At the MACE-MPA-0 (machine-learned potential) level, a neutral interstitial lithium atom (Liᵢ) in beta-Si₃N₄ (28-atom host supercell, Si-rich regime) shows a formation energy E_f of -0.91 eV.
According to SevenNet-l3i5 (machine-learned potential), a neutral aluminum monovacancy (V_Al) (12-fold site) in monoclinic La₃Al₁₁ in C2/m (28-atom host supercell, La-rich regime) has a formation energy E_f of 0.29 eV.
At the PBE level, a neutral magnesium monovacancy (V_Mg) in trigonal MgAlInTiN₄ in P3m1 (32-atom supercell, elemental reference states) (remark: doubtful: it includes the strain energy of another functional's geometry) shows a formation energy E_f of 4.71 eV.
At the r2SCAN level, a neutral sulfur interstitial (Sᵢ) in orthorhombic Pb₃SSe₂ in Immm (30-atom supercell, elemental reference states) (remark: doubtful: it includes the strain energy of another functional's geometry) shows a formation energy E_f of 0.86 eV.
At the PET-OMat-S (machine-learned potential) level, a neutral Se vacancy in Zn2SSe in R3m (28-atom cell, from the pure elements) shows a formation energy E_f of 3.13 eV.
According to SevenNet-l3i5 (machine-learned potential), a neutral O interstitial in PbZr3O4F6 in Fm-3m (28-atom cell, from the pure elements) has a formation energy E_f of 3.38 eV.
According to PET-OMat-S (machine-learned potential), a neutral hydrogen monovacancy (V_H) (1-fold site) in orthorhombic BaTiTe₂H₂ in Pmm2 (+0.75% biaxial epitaxial strain on (100) (ordered-phase indexing), 24-atom simulation cell, elemental phases as reference) has a formation energy E_f of 0.11 eV.
According to PET-OMAD-S (machine-learned potential), a neutral titanium monovacancy (V_Ti) in tetragonal TiN in I4/mmm (biaxially strained by +3% in the (001) plane, supercell of 32 atoms, titanium-rich) has a formation energy E_f of 3.85 eV.
According to PET-OMat-S (machine-learned potential), a neutral nitrogen monovacancy (V_N) in rhombohedral TiNbCN in R3m (28-atom supercell, elemental reference states) has a formation energy E_f of 1.62 eV.
At the PET-OMAD-S (machine-learned potential) level, a neutral Te vacancy (next to 3 Bi and 3 Ge) in a sheet of GeBiSbTe4 (28-atom cell, from the pure elements) shows a formation energy E_f of 1.44 eV.
At the PBEsol level, a neutral selenium antisite on the tin site (Se_Sn) (next to 2 S and 4 Se) in monoclinic TiSn₃S₄Se₄ in C2/m (24-atom supercell, elemental reference states) shows a formation energy E_f of 1.39 eV.
At the PBEsol level, a neutral Si vacancy (site 4 of 5) in SnGeCSi5 in P1 (32-atom cell, from the pure elements) shows a formation energy E_f of 0.19 eV.
According to r2SCAN, a neutral H interstitial in beta′-MoO3 in P21/c (32-atom cell, Mo-rich) has a formation energy E_f of -0.60 eV.
At the PBEsol level, a neutral Al vacancy in AgCuAl in P3m1 (27-atom cell, from the pure elements) shows a formation energy E_f of 1.14 eV.
According to LDA, a neutral Ga vacancy in GaAl3O6 in R3 (40-atom cell, from the pure elements) (remark: doubtful: it includes the strain energy of another functional's geometry) has a formation energy E_f of 9.54 eV.
According to PBEsol, a neutral nickel monovacancy (V_Ni) (site 2 of 2) in tetragonal KNiPS₄ in P4₂/mnm (28-atom supercell, elemental reference states) (remark: doubtful) has a formation energy E_f of 2.12 eV.